First-principles data

compound	case	theory	remark	total electron impact ionisation cross-section at 70 eV [Å²]	total electron impact ionisation cross-section at 100 eV [Å²]	total electron impact ionisation cross-section at 200 eV [Å²]	total electron impact ionisation cross-section at 500 eV [Å²]	total electron impact ionisation cross-section at 1000 eV [Å²]
gaseous BClBr	name: bromochloroboron	binary-encounter-Bethe (BEB) theory on G0W0 levels//ωB97X-D3(BJ)	not checked against measurements	9.35	8.82	6.66	3.76	2.24
gaseous GeMeI2	name: diiodo(methyl)germanium	binary-encounter-Bethe (BEB) theory on G0W0 levels//ωB97X-D3(BJ)	not checked against measurements	18.0	16.4	11.9	6.51	3.83
gaseous AlCl2(dmp)	name: dichloro(3-dimethylaminopropyl)aluminium	binary-encounter-Bethe (BEB) theory on G0W0 levels//ωB97X-D3(BJ)	not checked against measurements	26.1	25.1	19.5	11.3	6.77
gaseous Rh(OMe)3	name: trimethoxorhodium	binary-encounter-Bethe (BEB) theory on G0W0 levels//ωB97X-D3(BJ)	not checked against measurements	20.9	20.9	17.2	10.5	6.44